DFT results

| crystal | space group | case | method | CBM depth below vacuum [eV] |
|---|---|---|---|---|
| SrZrO2 | R3m | (11-20) surface, 5.5 Å film | DFT-LDA | 1.96 |